Computed values

## Ca6Si2O [Fm-3m], electron carriers
r2SCAN+SOC results
remark: The undoped crystal's own electrons and holes change the coefficient by 10 μV/K or more up to 10¹⁸ per cm³ at 600 K and up to 10¹⁹ at 900 K, and the second set's often at heavier doping and lower temperature too. Those values hang on the gap, and on giving electrons and holes the same relaxation time. r2SCAN usually makes a gap too narrow. HSE06 gives these bands a gap of 0.73 eV
thermopower S with 1e+18 carriers/cm³ at room temperature: -363 uV/K
thermopower S with 1e+19 carriers/cm³ at room temperature: -178 uV/K
thermopower S with 1e+20 carriers/cm³ at room temperature: -55 uV/K
thermopower S with 1e+21 carriers/cm³ at room temperature: -23 uV/K